DFT results

When the (10-10) face of D019 InNi3 (4.6 Å thick film) is calculated with PBEsol, the mean distance to the nearest neighbour is 2.392 Å, the distance between the film's outermost nuclei is 3.241 Å and the shortest distance between two atoms is 2.321 Å.
We ran PBEsol on a (110)-oriented film of AgAuHf (~8 Å thick, outermost Ag replaced by Cd) and found that its mean distance to the nearest neighbour is 2.839 Å, its height between the outermost atoms is 5.917 Å and its distance from a replaced site to the nearest atom of the rest of the film is 2.889 Å.
When the (10-10) surface of Sc4Ru3Ga (R-3m) (6.5 Å film) is calculated with r2SCAN, the mean distance to the nearest neighbour is 2.632 Å, the distance between the film's outermost nuclei is 5.348 Å and the shortest distance between two atoms is 2.379 Å.
When the (010) face of Hg3S2Te (No. 9) (19.4 Å thick film) is calculated with r2SCAN, the mean distance to the nearest neighbour is 2.587 Å, the distance between the film's outermost nuclei is 18.01 Å and the shortest distance between two atoms is 2.495 Å.